First-principles data

H-decorated (001) Σ5 twist GB in BCC Mo, solute coverage 1.01 atoms/nm²
functional: RPBE
remark: the same calculation in r2SCAN missed its lab check
segregation energy from its most stable site in bulk Mo (negative if bound) (most stable site): -0.87 eV